Simulation summary

| Compound | Symmetry | Theory | Calculated VBM–CBM gap [eV] |
|---|---|---|---|
| rhombohedral InBiTe₂ | R3̄m | DFT (LDA) | 0.0 |